DFT results

Calculations on Ti2AgAl3 (space group Cmmm) (+0.75% biaxial strain in the (010) plane) with r²SCAN yield a DOS near EF (about ±0.2 eV) of 0.460 states/eV per atom, an E_strained − E_unstrained of 1.193 meV/atom and a ⟨σ∥⟩ (tension positive) of 1.534 GPa.